DFT results

r2SCAN with a full core hole predicts that an O atom (of a hydroxyl; neighbours Ga at 1.96 Å (which has 5 O), Ga at 2.28 Å (5 O), In at 2.28 Å (6 O); H at 0.990 Å; 0.99 Å from the defect) at interstitial H (charge +1; as a hydroxyl; nearest metals Ga at 2.4 Å, In at 2.6 Å, Ga at 2.7 Å, In at 2.7 Å and Ga at 2.8 Å) in amorphous In-Ga oxide (In:Ga = 2:1) (1 eV broadening, energy scale calibrated to ZnO's measured peak) (remark: not checked against measurements; a learned potential made the glass) has a peak cross-section of the O K-edge absorption (1st of 3 peaks) of 1.17 Mb, a peak cross-section of the O K-edge absorption (2nd of 3 peaks) of 1.42 Mb and a peak cross-section of the O K-edge absorption (3rd of 3 peaks) of 1.28 Mb.

DD-r2SCAN + one-dimensional multiphonon theory with HSE06 coupling predicts that Bi on Si's site in Si2N2O (Cmc21) (net spin 1 μB at charge 0 and 0 μB at charge -1) (remark: from an extrapolated curve; other routes probably dominate; depends on where the coupling is taken; such values missed their lab check badly, and real capture can be far faster) has a direct multiphonon capture cross-section at 300 K (hole capture at charge -1) of 7.4e-22 cm².

r2SCAN+rVV10 gives a WSe₂ monolayer on a polar single-layer CuBiP₂Se₆ substrate (cells: 2×2 on 1×1, strained to fit: polar layer, polar-layer dipole: away from WSe₂, contact side: Cu-free) (remark: not checked against measurements) a valence band maximum relative to the vacuum above (at K in the supercell's folded zone) of -5.349 eV, a share of the valence band maximum on layer 1 from the bottom of 0.00 %, a share of the valence band maximum on layer 2 from the bottom of 100 %, a conduction band minimum relative to the vacuum above (at Γ in the supercell's folded zone) of -4.353 eV, a share of the conduction band minimum on layer 1 from the bottom of 98 % and a share of the conduction band minimum on layer 2 from the bottom of 2 %.

HSE06 predicts that a Ge–Mg defect pair (Ge_C–Mg_C) in diamond (carbon) (charge -1, spin 1/2, about Cs symmetry, nucleus: C with 4 C at 1.55 to 1.58 Å, 2.56 Å from the atom with the most spin, mean of 2 alike) has a principal ¹³C hyperfine value (smallest in size) of 17.4 MHz, a principal ¹³C hyperfine value (middle in size) of 17.5 MHz, a principal ¹³C hyperfine value (largest in size) of 21.7 MHz and a core-polarization part of the isotropic ¹³C hyperfine coupling of -0.87 MHz.